Simulation summary

Task: estimate the r²SCAN on r²SCAN+rVV10 geometries result for one Kr atom in amorphous MgAl2O4 (at one cell's lowest site, centred 0.26 Å from the nearest atom of the undisturbed glass, closest contact Kr to Mg 2.60 Å) (remark: not checked against measurements; a learned potential made the glass; bonds of the glass change).
Answer: incorporation energy relative to the isolated gas species (negative if bound) 3.09 eV

Q: What does optB86b-vdW on r²SCAN geometries give for interstitial Ga (Ga_i) in HfN (Fm-3m, cubic) (remark: not checked against measurements; it pushes an atom of N off its site)?
A: The E_sol(Ga) vs. bulk Ga is 8.51 eV.

Q: What does RPBE on r²SCAN geometries give for W at the Nb position (WNb) in NbSi2 (P6_222, hexagonal) (chemical potentials bounded by the elemental phases or spontaneous vacancy formation, competing compounds not considered) (remark: not checked against measurements)?
A: The dissolution energy of W from bulk W (Nb-rich) is 0.83 eV and the dissolution energy of W from bulk W (Si-rich) is -0.75 eV.

Task: estimate the PBEsol on r²SCAN geometries result for K at the Ru position (KRu) in RuTi (Pm-3m, cubic) (chemical potentials bounded by the elemental phases or spontaneous vacancy formation, competing compounds not considered) (remark: not checked against measurements).
Answer: dissolution energy of K from bulk K (Ru-rich) 7.34 eV and dissolution energy of K from bulk K (Ti-rich) 5.83 eV